Crystal, Space group, Case, Theory, Result
Sc2Ge2Te5, P-3m1, -, r2SCAN+rVV10, calculated band gap 0.8 eV
InVSe4, P3m1, spins ferromagnetic, PBE+D3(BJ), volume 22 Å³/atom
Pt5 Rh2 Ru7, "P3m1, trigonal", -, DFT-PBEsol, lattice constant a 2.713 Å; lattice constant c 30.73 Å; density 16.00 g/cm³; mean distance to the nearest neighbour 2.630 Å; shortest distance from Pt to its first shell of neighbours 2.713 Å; longest distance from Pt to its first shell of neighbours 2.856 Å
Co1 O4 Sb1 Zn1, "P4_322, tetragonal", -, DFT-r2SCAN, net moment 0.4 μB/atom